Calculated properties

When LiMg2La (Fm-3m, cubic) is calculated with PBEsol, the density is 3.150 g/cm³, the mean distance to the nearest neighbour is 3.217 Å, the lattice constant a is 7.429 Å and the mean distance from the Li site to its 8 nearest neighbours is 3.217 Å.
When NbW3S2Se6 (P-6m2) is calculated with rev-vdW-DF2, the density is 8.076 g/cm³, the mean distance to the nearest neighbour is 2.519 Å, the lattice constant a is 3.301 Å, the lattice constant c is 25.77 Å and the mean distance from the Nb site to its 6 nearest neighbours is 2.580 Å.
When Y12TlSn3 (P4/mmm) is calculated with r2SCAN, the density is 5.961 g/cm³, the mean distance to the nearest neighbour is 3.410 Å, the lattice constant a is 4.842 Å, the lattice constant c is 19.34 Å and the mean distance from the Tl site to its 12 nearest neighbours is 3.438 Å.
When Cs3InF6 (Fm-3m, cubic) is calculated with HSE06, the density is 4.428 g/cm³, the mean distance to the nearest neighbour is 2.438 Å, the lattice constant a is 9.800 Å and the mean distance from the In site to its 6 nearest neighbours is 2.085 Å.
We ran r2SCAN on Cu3Ga (Fm-3m, cubic) and found that its density is 8.892 g/cm³, its mean distance to the nearest neighbour is 2.509 Å, its lattice constant a is 5.794 Å and its mean distance from the Ga site to its 8 nearest neighbours is 2.509 Å.
When V3IrN (Pm-3m, cubic) is calculated with PBEsol, the density is 10.27 g/cm³, the mean distance to the nearest neighbour is 2.096 Å, the lattice constant a is 3.872 Å and the mean distance from the Ir site to its 12 nearest neighbours is 2.738 Å.
When ScSiIO6 (P312, trigonal) is calculated with r2SCAN, the density is 5.153 g/cm³, the lattice constant a is 5.110 Å, the lattice constant c is 4.218 Å and the mean distance from the Si site to its 6 nearest neighbours is 1.829 Å.
When CdZnTe2 (Pm, monoclinic) is calculated with r2SCAN, the density is 5.657 g/cm³, the mean distance to the nearest neighbour is 2.692 Å, the lattice constant a is 7.352 Å, the lattice constant b is 8.938 Å, the lattice constant c is 7.737 Å and the β of the conventional cell is 90.01 °.